DFT results

Within PBEsol ΔSCF on r2SCAN geometries, the fluorine–germanium complex (F_O–Ge_Y) in cubic yttrium(III) oxide (Ia-3, no. 206) (charge -2, on the Y site with 6 O at 2.25 to 2.33 Å, atom: F with 3 Y at 2.20 to 2.38 Å and 4 O at 2.75 to 2.82 Å, part of the defect) (remark: such values missed their lab check, which had only other elements) is found to have a F 1s core-level shift with respect to F_O in the +1 charge state of -1.70 eV.

An F atom (bonded to Mo, and to Ti of the surface; F-Mo 2.06 Å, F-surface Ti 2.07 Å) of intact adsorbed MoF6 on hydroxylated anatase TiO2(001) surface (4.7 terminal OH/nm²) (adsorption density 0.78 nm⁻²) was studied in HSE06 ΔSCF on r2SCAN+rVV10 geometries (remark: not checked against measurements; the real surface's full reconstruction is left out; at best metastable, as a reacted form is lower), where its chemical shift ΔE_b of the fluorine 1s binding energy relative to fluorine bonded to molybdenum in MoF6 vapour equals -2.52 eV.

Within r2SCAN ΔSCF on r2SCAN+rVV10 geometries, an F atom (in C4F5; bonded to C; F-C 1.36 Å) of reacted octafluorocyclobutane (split into C4F5 (on N and Si) and 3 × F (on Si)) on bare (0001) β-Si3N4 (adsorption density 0.67 nm⁻²) (remark: not checked against measurements; the surface is metastable, as it has a lower form; other products may be lower) is found to have a chemical shift ΔE_b of the fluorine 1s binding energy relative to fluorine bonded to carbon in C4F8 vapour of -2.44 eV, a F 1s binding-energy shift excluding final-state relaxation, relative to F bound to C in gaseous C4F8 of -0.68 eV and a F 1s core-level shift minus its initial-state part, relative to F bonded to C in gas-phase C4F8 of -1.76 eV.

An F atom (bonded to Ta; F-Ta 1.88 Å; one of 4 alike) of intact adsorbed TaF5 on Si(111), with one H on each top Si atom (coverage 0.87 per nm²) was studied in r2SCAN ΔSCF on r2SCAN+rVV10 geometries (remark: not checked against measurements), where its F 1s binding energy shift with respect to the mean F bonded to Ta in the free TaF5 molecule (5 atoms) equals -2.58 eV, its initial-state contribution to the F 1s core-level shift relative to F bonded to Ta in gaseous TaF5, a mean over 5 such atoms equals -0.98 eV and its final-state (screening) contribution to the F 1s binding-energy shift relative to F bonded to Ta in gaseous TaF5, averaged over 5 such atoms equals -1.60 eV.

An F atom (bonded to C, and to Al of the surface) of intact adsorbed hexafluorobutadiene on amorphous Al2O3 with 7.2 F atoms/nm² (adsorption density 0.90 nm⁻²) was studied in r2SCAN ΔSCF on r2SCAN+rVV10 geometries (remark: not checked against measurements; one small patch, and a learned potential made the glass; the surface is metastable, as it has a lower form), where its E_B(F 1s) − E_B(F 1s of gaseous C4F6, site bonded to C at 1.35 Å) equals 1.03 eV, its initial-state part of the F 1s shift (relative to F bonded to C in gaseous C4F6, 1.35 Å from its heavy neighbour) equals 2.29 eV and its final-state (screening) part of the F 1s shift (relative to F bonded to C in gaseous C4F6, 1.35 Å from its heavy neighbour) equals -1.26 eV.

An F atom (bonded to Ta; one of 3 alike) of intact adsorbed TaF5 on amorphous HfO2 with 6.7 OH groups/nm² (adsorption density 0.84 nm⁻²) was studied in r2SCAN ΔSCF on r2SCAN+rVV10 geometries (remark: not checked against measurements; one small patch, and a learned potential made the glass), where its F 1s binding energy shift with respect to the mean F bonded to Ta in the free TaF5 molecule (5 atoms) equals -3.39 eV, its initial-state contribution to the F 1s core-level shift relative to F bonded to Ta in gaseous TaF5, a mean over 5 such atoms equals -2.08 eV and its final-state (screening) contribution to the F 1s binding-energy shift relative to F bonded to Ta in gaseous TaF5, averaged over 5 such atoms equals -1.31 eV.

An F atom (bonded to Ga) of intact adsorbed GaF3 on bare Cu(111) (coverage 1.14 per nm²) was studied in PBEsol ΔSCF on r2SCAN+rVV10 geometries (remark: not checked against measurements), where its F 1s BE shift (after adding the work function of the surface without adsorbates, reference: F attached to Ga in GaF3 vapor) equals -4.71 eV.

Within r2SCAN ΔSCF on r2SCAN+rVV10 geometries, an F atom (in CH3F4W; bonded to W; accepting an H bond from O; one of 4 alike) of the adsorbed product of the step O-WF5* + AlMe3 → O-WMeF4* + AlMe2F (earlier: WF6 binds at O-H and loses F as HF) on (101) face of alpha-cristobalite SiO2 carrying 4.9 hydroxyls per square nanometre as single silanols (adsorption density 0.61 nm⁻²) (remark: not checked against measurements; the product may have lower forms) is found to have a chemical shift ΔE_b of the fluorine 1s binding energy relative to fluorine bonded to tungsten in WF6 vapour of -2.11 eV, a F 1s binding-energy shift excluding final-state relaxation, relative to F bound to W in gaseous WF6 of -1.12 eV and a F 1s core-level shift minus its initial-state part, relative to F bonded to W in gas-phase WF6 of -0.99 eV.

Within PBEsol ΔSCF on r2SCAN+rVV10 geometries, an F atom (in F4HMoO; bonded to Mo; accepting an H bond from O; one of 4 alike) of the adsorbed product of the step O-MoF5* + H2O → O-MoF4(OH)* + HF (earlier: MoF6 binds at O-H and loses F as HF) on amorphous InGaZnO4 with 6.9 OH groups/nm² (adsorption density 0.86 nm⁻²) (remark: not checked against measurements; one small patch, and a learned potential made the glass; the surface is metastable, as it has a lower form; the product may have lower forms) is found to have a chemical shift ΔE_b of the fluorine 1s binding energy relative to fluorine bonded to molybdenum in MoF6 vapour of -3.67 eV.

An F atom (in F4S, which has no bond to the surface; bonded to S; one of 2 alike) of reacted SF6 (split into F4S (with no bond to the surface) and 2 × F (on Ti)) on TiN(111), with a full layer of NH in the places of the next N (coverage 1.08 per nm²) was studied in RPBE ΔSCF on r2SCAN+rVV10 geometries (remark: not checked against measurements; an idealized termination; other products may be lower; a charge-transfer final state, so the main line may lie higher), where its F 1s BE shift (after adding the work function of the surface without adsorbates, reference: F attached to S in SF6 vapor) equals -4.79 eV.

Within r2SCAN ΔSCF on r2SCAN+rVV10 geometries, an F atom (bonded to C; one of 6 alike) of intact adsorbed hexafluoroacetylacetone (enol) on hydroxylated monoclinic ZrO2(-111), with 4.5 bridging OH per nm² (coverage 0.75 per nm²) (remark: not checked against measurements; at best metastable, as a reacted form is lower; a bond of the surface opens) is found to have a core-level F 1s binding-energy shift relative to F bonded to C in gaseous Hhfac, a mean over 6 such atoms of -1.67 eV, an initial-state part of the F 1s shift (relative to F bonded to C in gaseous Hhfac, a mean over 6 such atoms) of -0.77 eV and a final-state (screening) part of the F 1s shift (relative to F bonded to C in gaseous Hhfac, a mean over 6 such atoms) of -0.90 eV.

An F atom (bonded to C, and to Ti of the surface) of intact adsorbed CH3F on bare, unpassivated (001) surface of the C54 polymorph of TiSi2 (adsorption density 0.64 nm⁻²) was studied in r2SCAN ΔSCF on r2SCAN+rVV10 geometries (remark: not checked against measurements; the thin slab distorts; the surface is metastable, as it has a lower form), where its F 1s BE shift (after adding the work function of the surface without adsorbates, reference: F attached to C in CH3F vapor) equals -1.26 eV, its F 1s BE shift, initial-state part (adsorbate-free surface WF added, reference: F bonded to C in gas-phase CH3F) equals 2.06 eV and its electronic relaxation part of the work-function-corrected fluorine 1s XPS shift vs. F attached to C in CH3F vapour (Φ of the adsorbate-free surface added) equals -3.32 eV.

Within r2SCAN ΔSCF on r2SCAN+rVV10 geometries, an F atom (bonded to C; one of 4 alike) of intact adsorbed hexafluoroacetylacetone (enol) on bare AlN(10-10) (coverage 1.08 per nm²) (remark: not checked against measurements; at best metastable, as a reacted form is lower) is found to have a core-level F 1s binding-energy shift (relative to F bonded to C in gaseous Hhfac, a weighted mean over 5 such atoms) of -0.44 eV, an initial-state part of the F 1s shift (relative to F bonded to C in gaseous Hhfac, a weighted mean over 5 such atoms) of 0.55 eV and a final-state (screening) part of the F 1s shift (relative to F bonded to C in gaseous Hhfac, a weighted mean over 5 such atoms) of -0.99 eV.

Within r2SCAN ΔSCF, the fluorine–vacancy complex (F_O–V_La) in rhombohedral perovskite lanthanum aluminum oxide (charge -2, atom: F with 2 Al at 1.98 Å and 3 La at 2.70 to 2.93 Å, part of the defect) (remark: such values missed their lab check, which had only other elements) is found to have a F 1s core-level shift with respect to F_O in the +1 charge state of -0.76 eV, an initial-state contribution to the F 1s core-level shift relative to substitutional F on the O site in charge state +1 of -0.87 eV and a final-state relaxation contribution to the F 1s BE shift (reference: F on the O sublattice at charge +1) of 0.11 eV.

Within HSE06 ΔSCF on r2SCAN+rVV10 geometries, an F atom (bonded to Ge of the surface) of reacted SF6 (split into F3S (on Ge), F (on Ge) and 2 × F (on Si)) on bare Si0.5Ge0.5(100), with buckled dimers (p(2×2)) (coverage 0.82 per nm²) (remark: not checked against measurements; one random arrangement of the alloy; other products may be lower) is found to have a chemical shift ΔE_b of the fluorine 1s binding energy relative to fluorine bonded to sulfur in SF6 vapour of -6.08 eV.

Within PBEsol ΔSCF on r2SCAN geometries, the lanthanum–oxygen complex (La_Ca–O_F) in fluorite calcium fluoride (charge 0, atom: F with 3 Ca at 2.38 to 2.39 Å and 1 La at 2.45 Å, 2.5 Å from the defect) (remark: such values missed their lab check, which had only other elements) is found to have a F 1s binding energy shift with respect to the pristine bulk of 0.25 eV.